Crystal & Space group & Functional & Result \\
\hline
Na$_{2}$MgPdH$_{6}$ & Fm$\bar{3}$m & r²SCAN & density 2.92 g/cm^3; cohesive energy E$_{c}$ 2.40 eV/atom; electronic density of states at the Fermi level N(E$_{F}$) 0.153 per eV per atom \\
VWCl$_{6}$ & P$\bar{3}$1m & r2SCAN+U+rVV10 & density 3.77 g/cm^3 \\
Gd2SnS5 & Pbam & r²SCAN & magnetic moment 0.00 μB/atom \\
CsTlWO$_{4}$ & Cm & HSEsol & average volume per atom 21.6 Å3/atom \\